First-principles data

gas-phase dissociation Mo(dmae) → Mo + dmae, dmae: 2-dimethylaminoethoxo by r²SCAN-D4//ωB97X-D3(BJ) (remark: not checked against measurements) -> bond dissociation energy at 0 K 2.99 eV
a-HfO<sub>2</sub> (6.7 OH/nm²), C atom (bonded to H, 2 C and Zr; one of 5 alike) of intact adsorbed ZrCp(NMe2)3, adsorption density 0.84 nm⁻² by r²SCAN ΔSCF on r²SCAN+rVV10 geometries (remark: not checked against measurements; one small patch, and a learned potential made the glass; a bond of the surface opens) -> core-level C 1s binding-energy shift (relative to C bonded to H, 2 C and Zr in gaseous ZrCp(NMe2)3) -0.54 eV, initial-state part of the C 1s shift (relative to C bonded to H, 2 C and Zr in gaseous ZrCp(NMe2)3) 0.22 eV, final-state (screening) part of the C 1s shift (relative to C bonded to H, 2 C and Zr in gaseous ZrCp(NMe2)3) -0.76 eV
(111)-oriented Si slab terminated with one H per top atom and then given 0.9 F-for-H substitutions per nm², recoil ejection of F from the surface, F knocked outward at 0° to the surface normal, no atom higher, 1 F-Si bond to the substrate, 1.15 nm² supercell at 0 K by PBEsol on r²SCAN geometries (remark: the same calculation in r2SCAN missed its lab check on differences between elements' cohesive energies) -> energy to remove a neutral F atom to infinity without relaxation 6.18 eV
substitutional Rh on the Pd site in a freestanding pentagonal PdSe<sub>2</sub> monolayer by rev-vdW-DF2 (remark: a lower bound, as the guest's own compounds aren't counted; not checked against measurements) -> E<sub>f</sub> (q = 0, Se-rich, μ_Rh = μ(fcc Rh)) 0.49 eV, E<sub>f</sub> (q = 0, Pd-rich, μ_Rh = μ(fcc Rh)) 0.87 eV
Li-Nb co-doped wurtzite GaN with 16.7% Li and 16.7% Nb on the cation sites, stress-free, Ga<sub>32</sub>Li<sub>8</sub>Nb<sub>8</sub>N<sub>48</sub> SQS supercell, one configuration by HSE06 hybrid DFT (remark: not checked against measurements) -> static dielectric constant perpendicular to c at fixed strain 12.42, ε<sub>zz</sub> (static, z ∥ c) at constant strain 17.20
pristine (010) facet of Pnma NiSi (smallest lattice constant b), C atom (bonded to H, 2 C and Ni; one of 8 alike) of intact adsorbed NiCp2, adsorption density 0.89 nm⁻² by PBEsol ΔSCF on r²SCAN+rVV10 geometries (remark: its lab check passed, but had no case like this; the thin slab distorts; the surface is metastable, as it has a lower form; partly dissociated, with a bond stretched by over 18%; the hole is probably overscreened in this small cell; a charge-transfer final state, so the main line may lie higher) -> C 1s core-level binding energy relative to E<sub>F</sub> (calibrated against one experimental peak) 284.70 eV
gas-phase electron-impact dissociative ionization Rh(O<sub>2</sub>CH) + e⁻ → Rh⁺ + O<sub>2</sub>CH + 2e⁻ by B2GP-PLYP-D3(BJ)//ωB97X-D3(BJ) (remark: not checked against measurements; an atom's spin-orbit lowering may be too small) -> thermodynamic threshold (T = 0 K) 11.21 eV
reaction H2* → 2 H* on Al/Ni-terminated NiAl(110) precovered with 12.8 Al per nm², lateral cell area: 0.94 nm² by r²SCAN+rVV10//rev-vdW-DF2 (remark: the same calculation in rev-vdW-DF2 missed its lab check on clean surfaces' barriers) -> E<sub>a</sub> from the adsorbed reactant 0.99 eV, activation barrier for the back reaction starting from separately adsorbed products 1.24 eV, transition-state energy relative to the gas-phase reactant 0.95 eV, change in apparent activation energy relative to the clean surface, both measured from the gas phase 0.97 eV
Ta2Be (I4/mcm) by r2SCAN meta-GGA -> a-axis lattice constant 6.013 Å, c lattice constant 4.892 Å [measured: a = 5.997, c = 4.892 Å (CuAl2 type)]
reaction CH<sub>3</sub>C(O)N* + O* → CH<sub>2</sub>C(O)N* + OH* on the Cu(111) surface by harmonic transition-state theory on RPBE//rev-vdW-DF2 -> log10 of the forward rate constant in s⁻¹ at 200 °C, per site at unit coverages -0.1, log10 of the forward rate constant in s⁻¹ at 300 °C, per site at unit coverages 2.0, log10 of the forward rate constant in s⁻¹ at 400 °C, per site at unit coverages 3.5, 300 °C reverse rate constant per site at unit coverages, log10(k/s⁻¹) 11.5
adsorbed cyclo[C(CH<sub>2</sub>CH<sub>3</sub>)(SiCl)CHCHCHCH] on the Si-terminated IrSi(011) surface (axes b < a < c) by r²SCAN+rVV10//rev-vdW-DF2 (remark: the same calculation in rev-vdW-DF2 missed its lab check) -> formation energy ΔE<sub>f</sub> with respect to gaseous CH<sub>4</sub>, SiH<sub>4</sub>, HCl and H<sub>2</sub> 4.29 eV
gas-phase dissociative electron attachment e⁻ + AcOtBu → tBu⁻ + OAc, parent molecule: tert-butyl acetate by r²SCAN-D4//ωB97X-D3(BJ) (remark: not checked against measurements) -> thermodynamic threshold (T = 0 K) 3.40 eV
InGaZnO<sub>4</sub> (amorphous, low density, 5.53 g/cm³), O atom (bonded to 1 In, 1 Ga and 1 Zn; 2.78 Å from the defect) at an O vacancy (charge 0; the missing O was bonded to 1 In, 2 Ga and 1 Zn; nearest metals Ga at 1.7 Å, Zn at 1.8 Å, In at 2.4 Å, Ga at 2.5 Å and Ga at 3.4 Å) by LAK on r²SCAN geometries (remark: such values missed their lab check; a learned potential made the glass) -> ¹⁷O quadrupole coupling constant (C_Q) 4.33 MHz
In<sub>2</sub>O<sub>3</sub> in the Ia-3 structure with 2.08% substitution of O by Cl (9.5×10²⁰ cm⁻³), periodic dopants in charge state q = 0, undoped lattice parameters from r2SCAN, w/o SOC by HSE06 on r²SCAN geometries (remark: this method missed its lab check) -> E<sub>F</sub> − E<sub>V</sub> 3.731 eV, absorption-edge blueshift 1.157 eV, optical effective mass of the conduction electrons 0.371 m_0, bare plasma energy 1.88 eV
a-Al<sub>2</sub>O<sub>3</sub> (7.2 OH/nm²), reaction O-[C5H15N2Si]* + MoO2Cl2 → O-MoOCl2(O[C5H15N2Si])* at a full inhibitor layer of tris(dimethylamino)(methyl)silane (bound by SiMe(NMe2)3 + H* → SiC5H15N2* + C2H7N; 1.8 per nm²), 1.11 nm² surface unit cell, gas-phase pressure of 10 Pa by transition-state theory on rev-vdW-DF2//r²SCAN+rVV10 (remark: not checked against measurements; one patch of a glass that a learned potential made; other bonds change too; the product can fall back, so it assumes a further step that takes 1 s; the slab has a lower form; with estimated vibrations) -> log10 of the net rate per site in s⁻¹ at 250 °C, ignoring competing reactions -9.0, log10 of the net rate per site in s⁻¹ at 400 °C, ignoring competing reactions -10.1, log10 of the net rate per site in s⁻¹ at 550 °C, ignoring competing reactions -10.8
carbon substituted for silicon at the coincidence interface between silicon-terminated CoSi<sub>2</sub>(111) and beta-Si<sub>3</sub>N<sub>4</sub>(0001), on the highest-compression Si site, 1 solute per 0.49 nm², 4:1 surface-cell ratio, 0° in-plane rotation, Si<sub>3</sub>N<sub>4</sub> under -1.2% and -1.2% strain by r2SCAN meta-GGA (remark: not checked against measurements; an idealized interface, with no sites tried inside the Si3N4; the solute relaxes over 1 Å off that site) -> E<sub>seg</sub> relative to a substitutional site in bulk CoSi<sub>2</sub> (negative if bound) -0.65 eV